DFT (PBE) predicts that GdPt8Sn (P4/m) has a ρ_calc of 17.81 g/cc, an energy above the lowest-energy combination of other phases of 158 meV/atom, an E_coh of 5.52 eV per atom and a total density of states (TDOS) at E_F of 0.72 per eV per atom. DFT (r2SCAN) predicts that Fe₂OsAs₆ (No. 58) has a volume of 16 Å^3/atom. DFT (r2SCAN) gives GdMg₅Rh₄ (No. 83) a ρ_calc of 6.79 g/cc, an energy above the lowest-energy combination of other phases of 19 meV/atom, an E_coh of 3.93 eV per atom and a total density of states (TDOS) at E_F of 0.33 per eV per atom. HSEsol predicts that Rb₂TiTeS₂ (No. 12) has a theoretical band gap of 1.6 eV.